Simulation summary

Formula	Symmetry	System	Method	Remark	Result
anatase titanium dioxide	-	bismuth-for-titanium substitution (BiTi), ground-state structure at each charge state q	HSE06	it may have changed its form; not checked against measurements	transition level above the valence band top at -2% biaxial strain in the (001) plane (+1/-1) 2.817 eV
monoclinic HfO2	P21/c	Mg on Hf's site next to interstitial H, in its lowest form at each charge	HSE06	the pair may not be bound; it may have changed its form; not checked against measurements	transition level above the valence band top at -2% biaxial strain in the (001) plane (-1/-3) 4.841 eV
wurtzite GaN	P63mc	Al on Ga's site next to F on N's site, in its lowest form at each charge	HSE06	its two charges lie on unlike sites or axes; it may have changed its form; not checked against measurements	transition level above the valence band top at -2% biaxial strain in the (001) plane (+2/0) 2.321 eV
4H-SiC	P63mc	F on C's site next to P on Si's site, in its lowest form at each charge	HSE06	it may have changed its form; not checked against measurements	transition level above the valence band top at -2% biaxial strain in the (001) plane (+1/0) 1.970 eV; transition level above the valence band top at +2% biaxial strain in the (001) plane (+1/0) 2.175 eV; transition level above the valence band top at -1% strain under uniaxial stress along [100] in the most favourable orientation (+1/0) 2.171 eV
beta-silicon nitride	-	defect pair of a phosphorus-for-silicon substitution and an oxygen interstitial (P(Si)–O(i)), ground-state structure at each charge state q	HSE06	the pair may not be bound; the supercell may bias an open shell's anisotropy; it may have changed its form; a charge isn't stable at this strain; not checked against measurements	transition level above the valence band top at -2% biaxial strain in the (001) plane (+1/0) 1.622 eV
InGaZnO4 (IGZO)	P2/m	indium vacancy defect (VIn), ordered cation arrangement, most stable geometry at each charge q	HSE06	the supercell may bias an open shell's anisotropy; a charge isn't stable at this strain; not checked against measurements	transition level above the valence band top at -2% biaxial strain in the (001) plane (-2/-3) 1.542 eV
α-alumina	R-3c	defect pair of a carbon-for-aluminum substitution and a carbon-for-aluminum substitution (CAl–CAl), ground-state structure at each charge state q	HSE06	the supercell may bias an open shell's anisotropy; a charge isn't stable at this strain; not checked against measurements	transition level above the valence band top at -2% biaxial strain in the (001) plane (+4/+3) -0.095 eV
ZnO (zinc oxide)	-	defect pair of a copper-for-zinc substitution and an oxygen vacancy defect (CuZn–VO), ground-state structure at each charge state q	HSE06	it may have changed its form; not checked against measurements	transition level above the valence band top at -2% biaxial strain in the (001) plane (+2/+1) 1.405 eV